Computed values

Compound  Symmetry  Method  Result
C2H12Cl2N8O10Sr  #2  r2SCAN+rVV10  average volume of strontium atoms by Bader partitioning 16.8 Å3; average volume of carbon atoms by Bader partitioning 3.9 Å3; average volume of oxygen atoms by Bader partitioning 16.0 Å3; average volume of nitrogen atoms by Bader partitioning 13.2 Å3; average volume of hydrogen atoms by Bader partitioning 3.3 Å3; average volume of chlorine atoms by Bader partitioning 5.3 Å3
scandium magnesium nitride (Sc3MgN)  #12  r2SCAN  average volume of scandium atoms by Bader partitioning 17.9 Å3; average volume of magnesium atoms by Bader partitioning 26.0 Å3; average volume of nitrogen atoms by Bader partitioning 15.5 Å3
copper scandium bromide (CuSc6Br10)  #2  r2SCAN+rVV10  average volume of copper atoms by Bader partitioning 28.2 Å3; average volume of scandium atoms by Bader partitioning 11.6 Å3; average volume of bromine atoms by Bader partitioning 34.2 Å3
barium yttrium silicide (BaY2Si6)  #191  r2SCAN  average volume of barium atoms by Bader partitioning 23.2 Å3; average volume of yttrium atoms by Bader partitioning 16.7 Å3; average volume of silicon atoms by Bader partitioning 22.1 Å3